Computed values

crystal  space group  system  theory  result
Ru1 Ta5  Cmmm, no. 65  (010)-oriented surface, d_slab = 20.5 Å  WC  density of states within about 0.2 eV of the Fermi level 0.888 states/eV per atom
Fe1 Hf1 Mg1 Sc1  P4mm, no. 99  (110)-oriented surface, d_slab = 4.3 Å  WC  density of states within about 0.2 eV of the Fermi level 0.918 states/eV per atom
Mg2 Sc2 Zr1  I4/mmm, no. 139  -  OFR2  density of states within about 0.2 eV of the Fermi level 0.866 states/eV per atom
Au5 Ca1 La4  -  (110)-oriented slab, t_film ≈ 10 Å, surface ∥ parent {110}_cubic  DFT-r2SCAN  density of states within about 0.2 eV of the Fermi level 0.771 states/eV per atom
Nb2MoSe6  C2/m  sheet, 2 layers  DFT-r2SCAN  density of states within about 0.2 eV of the Fermi level 0.278 states/eV per atom
Pd1 Se2  -  (11-20)-oriented slab, thickness ≈ 8 Å, Sn substituted for the outermost Pd  DFT-r2SCAN  density of states within about 0.2 eV of the Fermi level 0.194 states/eV per atom
Co1 Fe1 Ga1  I4mm, no. 107  -  HSE12s  density of states within about 0.2 eV of the Fermi level 0.384 states/eV per atom; spin polarisation near the Fermi level -54.80 %; largest spin moment on one atom 3.307 μB
Ag4 Au4 Pd1  I4/mmm, no. 139  (110)-oriented surface, d_slab = 12.2 Å  DFT-HSE06  density of states within about 0.2 eV of the Fermi level 0.208 states/eV per atom